Formula, Space group, Case, Theory, Remark, Result, lab value
elemental silicon, -, -, HSEsol, -, calculated minimum vertical band gap 3.315 eV, "smallest direct gap 3.4 eV (diamond, approximate)"
B2 TiCo, Pm-3m, -, LDA, doubtful, cell volume per atom 12.2 Å3/atom, -
ordered Cd₀.₅Hg₀.₅S, P3m1, with the lattice vectors of CdHgSe₂, Stillinger-Weber (force field), -, "elastic tensor component C44 26.52 GPa; polycrystalline Poisson's ratio ν (Hill average) 0.236; speed of sound (longitudinal, polycrystalline) 3.882 km/s; isotropic aggregate V_S 2.281 km/s; elastic Debye temperature θ_D 248.2 K", -
NbGeO4, Cmmm, -, r2SCAN, -, lowest zone-centre optic mode frequency (negative when imaginary) 137.7 1/cm, -
GaYN2, P3m1, -, HSE06, -, calculated energy gap 2.10 eV, -
zirconium oxide sulfide, P-4m2, 5 GPa, GW (G₀W₀@PBE), -, calculated energy gap 2.03 eV, -
CuAu-I-type GaSb₀.₅As₀.₅, -, 4 GPa, MACE-MPA-0 (machine-learned potential), -, cell volume per atom 25.0 Å3/atom, -
ordered HgS₀.₆₂₅Se₀.₃₇₅, P3m1, [0001] axis strained uniaxially by -0.8%, Stillinger-Weber (force field), -, strain-induced change in total energy 0.372 meV/atom; uniaxial stress σ (positive in tension) -0.561 GPa, -